Calculated properties

According to SCAN, a neutral Co-on-Si antisite in CaCo2SiP (I4mm) (25-atom cell) has a density of states within about 0.4 eV of the Fermi level of 0.564 states/eV per atom.
According to hybrid DFT (HSE06), Ag4Cu5 (P-1) (remark: doubtful: it includes the strain energy of another functional's geometry) has an energy of formation of 0.08 eV per atom.